Mg2BaSb2 (space group P-3m1) (-0.8% biaxial strain parallel to (0001)) was studied in DFT (PBEsol), where its out-of-plane strain normal to (0001) equals 0.539 %.

AlGaInN3 (space group P3m1) (-1.6% biaxial strain parallel to (0001)) was studied in DFT (PBEsol), where its out-of-plane strain normal to (0001) equals 0.791 %.

Within PBE+D3(BJ), brucite (MgH2O2) (+2% biaxial strain parallel to (0001)) is found to have an out-of-plane strain normal to (0001) of -0.735 %.

Within DFT (PBEsol), MgZnO2 (space group P-6m2) (-1% biaxial strain in the (0001) plane) is found to have an out-of-plane strain normal to (0001) of 0.943 %.